Simulation summary

We ran DD-PBE0 on HSE06 geometries on the V_N–As_N center in wurtzite GaN (charge 0, spin 1/2, about Cs symmetry, nucleus: Ga with 4 N at 1.92 to 1.94 Å, 6.19 Å from the atom with the most spin) and found that its ⁶⁹Ga quadrupole coupling constant is 3.61 MHz and its N↑ − N↓ in the atom's Voronoi cell is 0.011 electrons. When Cu_Ga in monoclinic Ga2O3 (charge 0, spin 1, on the Ga site with 6 O at a mean 2.00 Å, about Cs symmetry, nucleus: Ga with 4 O at 1.83 to 1.87 Å, 3.28 Å from the atom with the most spin) is calculated with PBEsol on HSE06 geometries, the ⁶⁹Ga quadrupole coupling constant is 15.3 MHz and the N↑ − N↓ in the atom's Voronoi cell is 0.001 electrons.